DFT results

ordered NiGe0.125Si0.875 (No. 6), uniaxial strain ∥ [001]: +3.6% | GFN1-xTB (tight binding) (remark: doubtful: it relaxed to a cell whose proportions differ from the given one's by over 8%) | strain energy: 3.056 meV atom⁻¹ | axial stress under uniaxial loading (tensile positive): 1.755 GPa